- CdZn3Se3Te (Pmm2): PBE mean electron effective mass 0.07 electron masses
- tetragonal CsCdIBr$_{2}$ (P4/mmm, tetragonal): r2SCAN mean electron effective mass 0.16 electron masses
- trigonal LiTi$_{3}$Se$_{6}$ (P$\bar{3}$m1, trigonal): r2SCAN+rVV10 density of states within about 0.2 eV of the Fermi level 0.390 states/eV per atom
- Ba2GeTe3 (P-3m1): PBEsol formation energy -1.14 eV per atom